Calculated properties

Nb2W (I4/mmm, tetragonal), (001) face, film thickness 9.7 Å / DFT-HSE06 / work function 3.9 eV
Mg3Y3PtSi2 (P-62m, hexagonal), (10-10) face, film thickness 12.4 Å / DFT (LDA) / work function 2.7 eV
PrCu2Ge2 (I4/mmm), (100) surface, 4.1 Å film / PBEsol+U / work function 4.1 eV
Au6AgIn2 (P4_2/mnm, tetragonal), (100) face, film thickness 17.8 Å / GAM / work function 4.3 eV
ScTi2Ga4 (I4/mmm, tetragonal), (101) face, film thickness 12.5 Å / DFT-PBEsol / work function 4.5 eV
FeCo2Ni4 (R3m), (11-20) surface, 3.7 Å film / DFT-PBEsol / work function 4.6 eV
Ir2CoZn (I-4m2, tetragonal), (100) face, film thickness 3.7 Å / PBEsol+SOC / work function 4.3 eV
SrGaBi (Pnma, orthorhombic), (100) face, film thickness 12.5 Å / vdW-DF3-opt1 / work function 4.0 eV
Y2AuAg3 (P4mm, tetragonal), (110) face, film thickness 5.2 Å / DFT-PBEsol / work function 3.5 eV
Co2PtNi2Al5 (P4/mmm, tetragonal), (110) face, film thickness 6.0 Å / r²SCAN+rVV10 / work function 5.0 eV
AsP (R-3m, rhombohedral), 2D sheet, 3-layer stack / vdW-DF3-opt2 (remark: doubtful) / work function 4.2 eV
BaIrIn2 (Cmcm, orthorhombic), (001) face, film thickness 4.0 Å / DFT-PBEsol / work function 3.4 eV
SrPt2In2 (C2/m, monoclinic), (110) face, film thickness 12.1 Å / BEEF-vdW / work function 4.3 eV
Ir4Rh4Ni, (110) film, about 11 Å thick (on the ordered crystal's own axes), with Pt for the outermost Ir / DFT-HSE06 / work function 5.3 eV
TaIrRh (P6_3/mmc, hexagonal), (10-10) face, film thickness 7.6 Å / vdW-DF2 / work function 3.9 eV
Pt (I4/mmm, tetragonal), (110) face, film thickness 16.6 Å / DFT (LDA) / work function 6.0 eV [experiment: Pt (fcc, Fm-3m): work function 5.35 eV ((110) face)]